{"compound": "CaP4O11", "space_group": "Cmce", "system": "N on O's site, site 16g at 0.1 0.01 0.27, in the growth that favours it most", "method": "r²SCAN with HSE06 band edges", "formation energy with the Fermi level at midgap [eV]": 1.30}
{"compound": "antipolar orthorhombic ZrO2", "system": "point defect Ta_Zr, at the defect's most favorable μ limit", "method": "r²SCAN with HSE06 band edges", "formation energy with the Fermi level at midgap [eV]": -1.27}
{"compound": "rhombohedral IrF3", "space_group": "R-3c", "system": "vanadium replacing Ir, at the defect's most favorable μ limit", "method": "r²SCAN with HSE06 band edges", "remark": "further charges may be stable", "formation energy with the Fermi level at midgap [eV]": 0.40}
{"compound": "rhombohedral Ba6SnNb4O18", "space_group": "R-3m", "system": "point defect Sb_Sn, at the defect's most favorable μ limit", "method": "r²SCAN with HSE06 band edges", "formation energy with the Fermi level at midgap [eV]": -0.74}
{"compound": "rhombohedral MgCdO2", "space_group": "R3m", "system": "point defect Li_Cd, at the defect's most favorable μ limit", "method": "r²SCAN with HSE06 band edges", "remark": "further charges may be stable", "formation energy with the Fermi level at midgap [eV]": 1.13}
{"compound": "tetragonal Zr3SiO8", "space_group": "I-42m", "system": "point defect Nb_Zr, 4d (0, 0.5, 0.25), growth limit minimizing the defect's ΔH_f", "method": "r²SCAN with HSE06 band edges", "formation energy with the Fermi level at midgap [eV]": -0.76}
{"compound": "InGa2N3", "space_group": "Cmc21", "system": "Eu on In's site, in equilibrium with the phases into which the crystal would decompose", "method": "r²SCAN with HSE06 band edges", "formation energy with the Fermi level at midgap [eV]": 1.05}
{"compound": "orthorhombic BaZn2O3", "space_group": "Immm", "system": "point defect H_i, at the defect's most favorable μ limit", "method": "r²SCAN with HSE06 band edges", "formation energy with the Fermi level at midgap [eV]": 0.63}
{"compound": "Nb2P4O15", "space_group": "P21", "system": "S on O's site, site 2a at 0.16 0.21 0.32, in the growth that favours it most", "method": "r²SCAN with HSE06 band edges", "remark": "further charges may be stable", "formation energy with the Fermi level at midgap [eV]": 0.25}
{"compound": "rutile SnO2", "space_group": "P42/mnm", "system": "point defect Sn_i, at the defect's most favorable μ limit", "method": "r²SCAN with HSE06 band edges", "remark": "further charges may be stable", "formation energy with the Fermi level at midgap [eV]": 0.60}
{"compound": "rhombohedral GeTe", "system": "Gd atom occupying a Ge lattice site, at the defect's most favorable μ limit", "method": "r²SCAN+rVV10 with HSE06 band edges", "formation energy with the Fermi level at midgap [eV]": 1.23}
{"compound": "monoclinic NaVO2F2", "space_group": "P21", "system": "point defect Mo_V, at the defect's most favorable μ limit", "method": "r²SCAN with HSE06 band edges", "remark": "further charges may be stable; Its formation energy is below zero at every Fermi level, so either the crystal takes up this defect in bulk, or a competing phase that would limit it isn't listed", "formation energy with the Fermi level at midgap [eV]": -1.02}
{"compound": "tetradymite-type Bi2Te2Se", "space_group": "R-3m", "system": "Mn on Bi's site, in the growth that favours it most", "method": "r²SCAN+rVV10 with HSE06 band edges", "formation energy with the Fermi level at midgap [eV]": 0.61}
{"compound": "pyrochlore Tm2Ti2O7", "system": "point defect Nb_Ti, at the defect's most favorable μ limit", "method": "r²SCAN with HSE06 band edges", "remark": "further charges may be stable", "formation energy with the Fermi level at midgap [eV]": -0.61}
{"compound": "orthorhombic BaAl4O7", "space_group": "Pmn21", "system": "point defect Ti_Al, 4b lattice site, (x, y, z) = (0.12, 0.68, 0.48), growth limit where this defect forms most easily", "method": "r²SCAN with HSE06 band edges", "formation energy with the Fermi level at midgap [eV]": -0.67}
{"compound": "triclinic C12H10Cl2CsN2O4", "space_group": "P-1", "system": "point defect F_O, chemical potentials from equilibrium with the compound's decomposition products, position 2i, (x, y, z) = (0.18, 0.35, 0.86)", "method": "r²SCAN+rVV10 with HSE06 band edges", "remark": "further charges may be stable", "formation energy with the Fermi level at midgap [eV]": 0.35}
{"compound": "triclinic Pb4Zr3TiO12", "space_group": "P1", "system": "point defect Nb_Ti, at the defect's most favorable μ limit", "method": "r²SCAN with HSE06 band edges", "remark": "further charges may be stable", "formation energy with the Fermi level at midgap [eV]": -0.40}
{"compound": "cubic Li3AlN2", "space_group": "Ia-3", "system": "point defect Al_i, at the defect's most favorable μ limit", "method": "r²SCAN with HSE06 band edges", "remark": "further charges may be stable", "formation energy with the Fermi level at midgap [eV]": 2.77}
{"compound": "monoclinic SrMgP3O2N5", "space_group": "P21/c", "system": "point defect O_N, Wyck. 4e, frac. coords 0.32 0.02 0.7, defect's lowest-energy growth limit", "method": "r²SCAN with HSE06 band edges", "formation energy with the Fermi level at midgap [eV]": 1.37}
{"compound": "Ca2HfO4", "space_group": "Pbam", "system": "Al on Hf's site, in the growth that favours it most", "method": "r²SCAN with HSE06 band edges", "formation energy with the Fermi level at midgap [eV]": 0.52}
{"compound": "Mg3BN3", "space_group": "P4/mmm", "system": "Mn on Mg's site, site 1a at 0 0 0, in the growth that favours it most", "method": "r²SCAN with HSE06 band edges", "remark": "further charges may be stable", "formation energy with the Fermi level at midgap [eV]": -0.51}
{"compound": "MgNb2O6", "space_group": "Pbcn", "system": "Ti on Nb's site, in the growth that favours it most", "method": "r²SCAN with HSE06 band edges", "formation energy with the Fermi level at midgap [eV]": 0.40}
{"compound": "triclinic Y4Zr3O12", "space_group": "P-1", "system": "point defect Hf_Y, Wyckoff 2i, x = 0.39, y = 0.7, z = 0.87, growth conditions giving the defect its lowest formation energy", "method": "r²SCAN with HSE06 band edges", "remark": "further charges may be stable", "formation energy with the Fermi level at midgap [eV]": -1.26}
{"compound": "beta-HfMo2O8", "space_group": "C2/c", "system": "point defect Fe_Hf, at the defect's most favorable μ limit", "method": "r²SCAN with HSE06 band edges", "formation energy with the Fermi level at midgap [eV]": 1.84}
{"compound": "rhombohedral AgTaO3", "space_group": "R-3c", "system": "vanadium replacing Ta, equilibrated with the crystal's decomposition phases", "method": "r²SCAN with HSE06 band edges", "remark": "further charges may be stable", "formation energy with the Fermi level at midgap [eV]": 1.41}
{"compound": "monoclinic CuNbO3", "space_group": "P21/c", "system": "point defect Ti_Nb, at the defect's most favorable μ limit", "method": "r²SCAN with HSE06 band edges", "remark": "further charges may be stable", "formation energy with the Fermi level at midgap [eV]": 0.10}
{"compound": "rhombohedral SmOF", "system": "point defect Cl_O, at the defect's most favorable μ limit", "method": "r²SCAN with HSE06 band edges", "formation energy with the Fermi level at midgap [eV]": 0.46}
{"compound": "K6Si2O7", "space_group": "P21/c", "system": "Cl on O's site, site 4e at 0.43 0.66 0.63, in the growth that favours it most", "method": "r²SCAN with HSE06 band edges", "formation energy with the Fermi level at midgap [eV]": 1.27}
{"compound": "orthorhombic CaTiO3", "space_group": "Pnma", "system": "point defect Al_Ti, at the defect's most favorable μ limit", "method": "r²SCAN with HSE06 band edges", "remark": "further charges may be stable; By its imaginary polar vibration the perfect crystal would distort at 0 K, and these numbers are for the undistorted form", "formation energy with the Fermi level at midgap [eV]": 0.22}
{"compound": "monoclinic Lu2WO6", "space_group": "P2/c", "system": "point defect Cl_O, 4g site at (0.35, 0.03, 0.07), under growth conditions most favorable to the defect", "method": "r²SCAN with HSE06 band edges", "remark": "further charges may be stable", "formation energy with the Fermi level at midgap [eV]": 0.93}
{"compound": "tetragonal BaLa2In2O7", "space_group": "P42/mnm", "system": "point defect H_i, at the defect's most favorable μ limit", "method": "r²SCAN with HSE06 band edges", "formation energy with the Fermi level at midgap [eV]": 0.45}